Simulation summary

formula; symmetry; system; theory; lowest Γ-point phonon frequency excluding acoustic modes (imaginary reported as negative) [1/cm]
La₄Ga₂Si₃Ge₃; C2; -; PET-OMAD-S (machine-learned potential); -43.88
ε-InSe; -; strained +3.38% in shear between [1-100] and [0001]; vdW-DF2; 13.70